First-principles data

Compound & Symmetry & Method & Excess enthalpy over a mechanical mixture of R3m HgZn4S2Se3 and R3m HgCd4S2Se3 [meV/atom] \\
\hline
monoclinic ordered Hg0.2Zn0.3Cd0.5S0.4Se0.6 & No. 8 & DFT (PBEsol) & 7.861 \\